{"formula": "wurtzite GaN with Be on 25% of the cation sites and Zr on 25% of the cation sites", "case": "stress-free, one quasi-random Ga24Be12Zr12N48 cell", "xc": "DFT (PBEsol)", "remark": "not checked against measurements", "cell length a [Å]": 3.231, "cell parameter c [Å]": 4.996}
{"formula": "AlH2(EtCp) adsorbed on Al-terminated Ni2Al3(10-11)", "xc": "r2SCAN+rVV10//rev-vdW-DF2", "remark": "the same calculation in rev-vdW-DF2 missed its lab check; an adsorbate's ring lies on the surface, and has nearly left its metal", "adsorption energy E_ads (negative = bound) [eV]": -2.73, "formation energy with Al(s), CH4(g) and H2(g) as reference states [eV]": 6.00}
{"formula": "free-standing (001) slab of monoclinic (P21/c) ZrO2 with 2 cation layers", "case": "after adsorption of 2 H2O per 27 Å² on each of the two surfaces", "xc": "HSE06 on r2SCAN+rVV10 geometries", "remark": "not checked against measurements; the bare film is only metastable; sensitive to the arrangement of H", "ionization energy shift with respect to the bare film (referenced to the bulk band edge, average of both faces) [eV]": -0.85}
{"formula": "a-InZnO (In:Zn = 1:5)", "case": "Zn atom (bonded to 4 O; 3.73 Å from the defect) at an O vacancy holding one H (charge -1; as H on metal; the missing O was bonded to 1 In and 3 Zn; nearest metals Zn at 1.8 Å, Zn at 2.0 Å, Zn at 2.2 Å, In at 2.7 Å and Zn at 3.0 Å)", "xc": "LAK on r2SCAN geometries", "remark": "such values missed their lab check; a learned potential made the glass; it may ionize in a larger cell; metals trap two of the electrons, and in HSE06 such forms are almost never as stable as charge +1; includes a lasting rearrangement of the glass", "C_Q(⁶⁷Zn) [MHz]": -24.4}
{"formula": "AbBcBbA BcCaCcB to AbBcBbA CaAbAaC sliding transition of a parallel MoSi2N4 bilayer", "case": "under +4% biaxial strain, stacking listed bottom to top, anions in uppercase", "xc": "DFT-LDA", "remark": "not checked against measurements", "single-layer 2D elastic constant C11 [N/m]": 434.7, "single-layer 2D elastic constant C12 [N/m]": 99.7}
{"formula": "a-InGaZnO4 with 6.9 surface OH sites per nm²", "case": "band of the O-H stretch of OH bonded to Ga (one mode per cell) at the reacting site before the step O-H* + HfCl4 → O-HfCl3* + HCl, in-plane cell area of 1.2 nm²", "xc": "DFT (PBEsol)", "remark": "one small patch, and a learned potential made the glass", "average bond length for the stretching mode [Å]": 0.971}
{"formula": "rearranged form of bare β-Si3N4(0001)", "case": "one impact of a neutral 25 eV Ne atom, incident along the normal, aimed at a point 0.1 Å from the highest Si atom, on a line that passes 0.10 Å from Si 0.6 Å below the top and 1.66 Å from N at the top, slab at 0 K, depths below the host's highest atom, negative above it", "xc": "r2SCAN molecular dynamics", "remark": "one trajectory, not a mean", "slab kinetic energy at 0.8 fs [eV]": 0.00, "slab kinetic energy at 5 fs [eV]": 0.00, "slab kinetic energy at 9.3 fs [eV]": 0.01, "slab kinetic energy at 13.5 fs [eV]": 0.25, "slab kinetic energy at 17.2 fs [eV]": 4.87, "slab kinetic energy at 25.2 fs [eV]": 12.54}
{"formula": "free-standing (110)-cut membrane of rutile-structured TiO2 (P42/mnm) comprising 6 cationic layers", "case": "2×1 cell, bare, 2 Gd_Ti + 1 V_O per 38 Å² cell, dopants in the second cation layer", "xc": "r2SCAN+rVV10", "remark": "this method missed its lab check", "segregation energy (mid-film reference, negative values favorable) [eV per Gd]": -0.235}
{"formula": "substitutional V on the Nb site in amorphous Ni60Nb40", "case": "mean value over the sites sampled", "xc": "r2SCAN meta-GGA", "remark": "a learned potential made the glass", "Bader effective charge of V, positive for electron loss [e]": 0.81, "Bader volume of V [Å3]": 11.9, "μ(V) [μB]": 1.60, "distance between V and the closest atom [Å]": 2.56}
{"formula": "ScF3(100) (6-fold coordinated site)", "case": "reaction ScI2* + F* + SiI4(g) → ScI3* + SiFI3(g) at a top Sc atom (originally bonded to 6 F), surface area of 1.62 nm² per cell", "xc": "ωB97M-V//r2SCAN+rVV10", "remark": "not checked against measurements; a state may be metastable", "ΔE_rxn for the ligand-uptake step [eV]": 0.34}
{"formula": "Cr at the Σ13 (431)[-111] STGB in bcc Mo", "case": "Mo substitutional site, 2.9 Å off the boundary plane, 1 solute/1.01 nm²", "xc": "r2SCAN meta-GGA", "remark": "this method missed its lab check", "dopant or impurity segregation energy, bulk Mo substitutional site as zero (negative if trapped) [eV]": -0.04}
{"formula": "cubic diamond (carbon)", "case": "substitutional Be adjacent to a vacancy, spin magnetic moments of 0 and 1 μB in charge states 0 and -1, respectively", "xc": "HSE06 hybrid DFT", "ΔQ (0/-1) [amu^½ Å]": 1.09, "maximum atomic displacement between charge states 0 and -1 [Å]": 0.34}
{"formula": "solid Mg(C13H19N2)2 (C13H19N2 has SMILES CC(C)N=c1cccccc1[N-]C(C)C)", "case": "molecular crystal, SG P21/c, 4 f.u./primitive cell", "xc": "r2SCAN+rVV10//rev-vdW-DF2", "remark": "the same calculation in rev-vdW-DF2 missed its lab check on differences between like compounds", "electronic energy change on sublimation (no vibrational terms) [kJ mol⁻¹]": 174.0, "sublimation enthalpy at 298 K from the static energy with a −2RT correction [kJ mol⁻¹]": 169.0}
{"formula": "a single W adatom on two layers of pseudomorphic Ir on Ru(0001)", "xc": "RPBE", "remark": "the same calculation in r2SCAN+rVV10 missed its lab check on metal adatoms; the added element's arrangement is assumed", "E_ads (vs. isolated atom, negative = bound) [eV]": -6.609}
{"formula": "polar orthorhombic (Pca21) Hf0.5Zr0.5O2 with Ba on 3.12% of the cation sites and compensating vacancies on 1.56% of the O sites", "case": "(001) film, 0% biaxial strain, Zr16Hf15BaO63 SQS cell, homogeneous polarization switching via the tetragonal phase", "xc": "HSE06 on r2SCAN+rVV10 geometries", "remark": "the tetragonal structure is no minimum here, so the path may pass by others", "calculated band gap Eg (at the transition state) [eV]": 5.41}
{"formula": "a-InZnO (In:Zn = 1:1)", "case": "O atom (neighbours Zn at 1.91 Å (which has 4 O), Zn at 1.91 Å (4 O), In at 2.11 Å (5 O); 3.05 Å from the defect) at interstitial H (charge -1; as H on metal; nearest metals Zn at 1.6 Å, Zn at 1.7 Å, In at 3.3 Å, Zn at 3.5 Å and In at 3.6 Å)", "xc": "LAK on r2SCAN geometries", "remark": "such values missed their lab check; a learned potential made the glass; usually not the lowest form at this charge", "C_Q(¹⁷O) [MHz]": 4.22, "EFG asymmetry parameter η": 0.49}
{"formula": "HF attack on cluster-modeled low-k organosilicate (Si(CH3)(OH)2-OSiH3) in water with Si-O bond rupture", "case": "4 additional explicit water molecules, 1 M etchant, associative mechanism", "xc": "ωB97M-V/SMD//B3LYP-D4", "remark": "this method missed its lab check", "ΔG‡(25 °C, largest rise from reactants or any earlier minimum) [kJ mol⁻¹]": 66.7, "base-10 logarithm of the per-bond Eyring rate in s⁻¹ at 25 °C and an etchant concentration of 1 mol L⁻¹": 1.1, "log10 of the bimolecular Eyring rate constant per bond (L mol⁻¹ s⁻¹, 25 °C, dilute limit)": 1.1}
{"formula": "cobalt disilicide", "sg": "Fm-3m, cubic", "case": "fluorite structure, P = −2 GPa, (001)[110] shear, remaining stress components relaxed, shear stress and strain measured from the hydrostatically stretched reference", "xc": "r2SCAN meta-GGA", "remark": "past the first instability in r2SCAN", "minimum phonon frequency over q-points commensurate with a small supercell at a shear strain of 14% (excluding acoustic modes at Γ, imaginary given as negative) [THz]": -1.49}
{"formula": "β-ZrF4(100) with one added ZrF4 unit", "case": "reaction Zr* + 4 F* + 3 H2O(g) → ZrF(OH)3(g) + 3 HF(g) at the added Zr atom (originally bonded to 6 F), surface area of 1.54 nm² per cell", "xc": "ωB97M-V//r2SCAN+rVV10", "remark": "r2SCAN+rVV10 missed its lab check on which materials etch", "overall reaction energy, normalized per atom removed [eV]": 3.63}
{"formula": "solid Fe(C6H6O)(CO)3 (C6H6O has SMILES C=c1ccoc1=C)", "case": "molecular crystal, SG P2/c, 4 f.u./primitive cell", "xc": "rev-vdW-DF2", "remark": "this method missed its lab check on differences between like compounds", "zero-point energy contribution to the sublimation enthalpy [kJ mol⁻¹]": -3.0}
{"formula": "monoclinic HfO2", "sg": "P21/c", "case": "In on Hf's site next to interstitial Li, charge +1, spin 1/2, about C1 symmetry, nucleus: Li with 5 O at 1.84 to 2.13 Å, 1 In at 2.36 Å and 1 Hf at 2.62 Å, part of the defect, 6.38 Å from the atom with the most spin", "xc": "HSE06 hybrid DFT", "smallest-magnitude principal component of the ⁷Li HFC tensor [MHz]": -0.38, "intermediate-magnitude principal value of the ⁷Li hyperfine tensor [MHz]": 0.45, "largest-magnitude principal component of the ⁷Li HFC tensor [MHz]": -0.49}
{"formula": "a-GaZnO (Ga:Zn = 5:1)", "case": "O atom (bonded to 2 Ga and 2 Zn; 3.28 Å from the defect) at an O vacancy holding one H (charge +1; as H on metal; the missing O was bonded to 3 Ga; nearest metals Ga at 1.8 Å, Ga at 2.3 Å, Ga at 3.1 Å, Zn at 3.1 Å and Ga at 3.5 Å)", "xc": "r2SCAN meta-GGA", "remark": "not checked against measurements; a learned potential made the glass; without the cell's charged background, about 0.2 eV higher per unit of positive charge; with the core hole its sign may differ", "O 1s XPS binding energy shift (initial-state approximation) referenced to the mean of all O sites in the defect-free film [eV]": 0.36, "initial-state chemical shift of the O 1s XPS binding energy from the same atom's defect-free value [eV]": 0.24}
{"formula": "Cl-covered InP(110) at a coverage of 2.7 Cl atoms/nm², starting from the clean surface", "case": "removal of one surface atom as InCl3(g), surface area of 1.47 nm² per cell", "xc": "RPBE//r2SCAN+rVV10", "remark": "not checked against measurements; a rebuilt layer, which a real surface needn't reach; an upper bound", "E_rem, lowest value among the sites found, any ligands sourced from the surface [eV]": 3.32}
{"formula": "corundum (aluminium oxide)", "case": "Re dopant on an Al site, charge +4, atom: O with 1 Re at 1.82 Å and 3 Al at 1.96 to 2.21 Å, 1.8 Å from the defect", "xc": "r2SCAN ΔSCF", "remark": "such values missed their lab check", "initial-state O 1s binding-energy shift with respect to the pristine crystal [eV]": 4.27}
{"formula": "hydroxylated (101) face of α-cristobalite SiO2 with 4.9 OH nm⁻² present as single silanols", "case": "band of the bend of OH bonded to Hf and Si (one mode per cell) at the reacting site after the step Ga-O-H* + HfCl4 → Ga-O-HfCl3* + HCl (earlier: GaMe3 binds at O-H and loses Me as CH4, then H2O replaces the grafted group's Me with OH, releasing CH4 (twice)), in-plane cell area of 1.6 nm²", "xc": "rev-vdW-DF2", "remark": "not checked against measurements; the product may have lower forms", "absolute IR intensity A per cell (E-field perpendicular to the surface) [km/mol]": 67}
{"formula": "hafnium zirconate", "sg": "Pc, monoclinic", "case": "Au dopant on a Hf site, total spin moment of 1 μB in the -4 charge state and 0 μB in the -5 charge state, with a metastable structure in the -4 charge state", "xc": "DD-r2SCAN", "remark": "one charge is never the lowest (negative U); it has rearranged away from the named sites; an unsure charge correction", "ΔQ (-4/-5) [amu^½ Å]": 4.13, "maximum atomic displacement between charge states -4 and -5 [Å]": 0.24}
{"formula": "amorphous In-Ga-Zn oxide (In:Ga:Zn = 2:1:1)", "case": "O atom (bonded to 1 Ga and 2 Zn; to 2 Ga and 2 Zn without the defect; 2.79 Å from the defect) at an O vacancy (charge 0; the missing O was bonded to 1 In, 2 Ga and 1 Zn; nearest metals Ga at 1.6 Å, Ga at 1.6 Å, In at 2.2 Å, Zn at 2.4 Å and In at 3.7 Å)", "xc": "HSE06 on r2SCAN geometries", "remark": "such values missed their lab check; a learned potential made the glass", "C_Q(¹⁷O) [MHz]": -3.72}
{"formula": "amorphous 5:1:6 indium-gallium-zinc oxide", "case": "In atom (bonded to 6 O; 3.83 Å from the defect) at interstitial H (charge -1; as H on metal; nearest metals Zn at 1.7 Å, In at 1.9 Å, Zn at 2.2 Å, Zn at 3.3 Å and In at 3.5 Å)", "xc": "r2SCAN meta-GGA", "remark": "such values missed their lab check, which had only other elements; a learned potential made the glass; usually not the lowest form at this charge", "¹¹⁵In NMR quadrupolar coupling parameter C_Q [MHz]": -203, "EFG asymmetry parameter η": 0.58}
{"formula": "amorphous 10:1:1 indium-gallium-zinc oxide", "case": "O atom (bonded to 4 In; 3.41 Å from the defect) at an O vacancy (charge +2; the missing O was bonded to 4 In; nearest metals In at 2.1 Å, In at 2.2 Å, In at 2.5 Å, In at 2.7 Å and In at 3.0 Å)", "xc": "r2SCAN meta-GGA", "remark": "not checked against measurements; a learned potential made the glass; includes a lasting rearrangement of the glass; without the cell's charged background, about 0.2 eV higher per unit of positive charge; with the core hole its sign may differ", "O 1s XPS binding energy shift (initial-state approximation) referenced to the mean of all O sites in the defect-free film [eV]": -0.38, "initial-state chemical shift of the O 1s XPS binding energy from the same atom's defect-free value [eV]": -0.41}
{"formula": "the gas-phase protolysis Ta(CH3O)(CH3)3Cl + CH3OH → Ta(CH3O)2(CH3)3 + HCl", "xc": "ωB97M-V//ωB97X-D3(BJ)", "remark": "this method missed its lab check on transition metals' reaction enthalpies", "enthalpy of reaction at 298 K [kJ mol⁻¹]": 4.3, "free enthalpy of reaction ΔrG at 100 °C and 1 bar [kJ mol⁻¹]": 9.9, "free enthalpy of reaction ΔrG at 200 °C and 1 bar [kJ mol⁻¹]": 12.0, "free enthalpy of reaction ΔrG at 300 °C and 1 bar [kJ mol⁻¹]": 14.1, "free enthalpy of reaction ΔrG at 400 °C and 1 bar [kJ mol⁻¹]": 16.2}
{"formula": "gaseous Hf(OiPr)3", "case": "name: triisopropoxohafnium", "xc": "G0W0@ωB97X-D3(BJ)//ωB97X-D3(BJ)", "remark": "not checked against measurements", "negative of the energy of occupied level 7 relative to vacuum, counted from the highest, degenerate levels grouped [eV]": 13.6, "negative of the energy of occupied level 8 relative to vacuum, counted from the highest, degenerate levels grouped [eV]": 13.7, "negative of the energy of occupied level 9 relative to vacuum, counted from the highest, degenerate levels grouped [eV]": 14.7, "negative of the energy of occupied level 10 relative to vacuum, counted from the highest, degenerate levels grouped [eV]": 15.3, "negative of the energy of occupied level 11 relative to vacuum, counted from the highest, degenerate levels grouped [eV]": 16.2, "negative of the energy of occupied level 12 relative to vacuum, counted from the highest, degenerate levels grouped [eV]": 19.1}
{"formula": "bare W(100)", "case": "one impact of a neutral 25 eV He atom, incident along the normal, on a line that passes 1.63 Å from W at the top and 1.06 Å from W 1.5 Å below the top, slab at 0 K, depths below the host's highest atom, negative above it", "xc": "r2SCAN molecular dynamics", "remark": "one trajectory, not a mean", "PE gain (t = 379.9 fs) [eV]": 11.46}